clean (110)-oriented NiAl surface, C atom (in a molecule with no bond to the surface; bonded to 3 H and C) of intact adsorbed Pt(MeCp)Me3, coverage 1.08 × 10¹⁴ cm⁻²; PBEsol ΔSCF on r2SCAN+rVV10 geometries (remark: its lab check passed, but had no case like this); core-level C 1s binding energy (from the Fermi level, calibrated to one measured line): 284.82 eV
amorphous Si₄O₅N₂ network, reaction Si-O + H2 → Si-H + H-O of one molecule with one Si-O bond, avg. over 3 typical bond sites; r2SCAN on r2SCAN+rVV10 geometries (remark: barely checked against measurements; a learned potential made the glass; probably about 0.2 eV too low, to judge by coupled cluster on molecules; at some sites the attacked bond doesn't fully break); transition-state energy (relative to the free gas and the empty glass): 2.76 eV; activation barrier (from the molecule's lowest state beside the bond): 2.68 eV
bare monoclinic HfO2(-111), one impact of a neutral 25 eV Kr atom, incident along the normal, on a line that passes 0.80 Å from O 1.2 Å below the top and 1.59 Å from Hf 1.2 Å below the top, slab at 0 K, depths below the host's highest atom, negative above it; r2SCAN molecular dynamics (remark: one trajectory, not a mean); gain in potential energy (at 1.3 fs): -0.04 eV; gain in potential energy (at 9.8 fs): -0.06 eV; gain in potential energy (at 18.4 fs): 0.11 eV; gain in potential energy (at 27 fs): 1.37 eV; gain in potential energy (at 35.7 fs): 5.84 eV; gain in potential energy (at 47.2 fs): 12.32 eV
α-Al₂O₃, Mo_Al defect, charge +2, spin 1/2, about C1 symmetry, nucleus: Al with 6 O at 1.85 to 1.98 Å, 3.57 Å from the atom with the most spin; PBEsol on HSE06 geometries; quadrupole coupling eQVzz/h of ²⁷Al: -1.59 MHz; net spin on the atom (in its Voronoi cell): 0.004 electrons